Within PBEsol on r2SCAN+rVV10 geometries, a freestanding ZrO$_{2}$ membrane with (001) faces and 8 cation layers, derived from the polar oIII polymorph (Pca2_1) (c-axis polarization, 27 Å² cell, 2 H$_{2}$O added to each surface, 1 H⁺ relocated from the positively poled to the negatively poled surface) (remark: not checked against measurements; rough, as the bare film leaves this phase) is found to have an E$_{ads}$(H$_{2}$O) per cell vs. the bare slab (negative = favourable) of -5.861 eV.
Within r2SCAN on r2SCAN+rVV10 geometries, a freestanding HfO$_{2}$ membrane with (001) faces and 6 cation layers, derived from the polar oIII polymorph (Pca2_1) (polar c axis, +1.5% in-plane biaxial strain, 1 OH⁻ on the P+ face and 1 H⁺ on the P− face per 27 Å²) (remark: not checked against measurements; rough, as the bare film leaves this phase) is found to have a reaction energy relative to the bare film per pair of charges added to the surfaces, with uptake of H$_{2}$O (negative if favorable) of -0.832 eV.